DFT results

* CaIrO3-type MgSiO3, Se(Mg), 1/6 substitution: GGA-PBEsol ΔE_sub 8.3 eV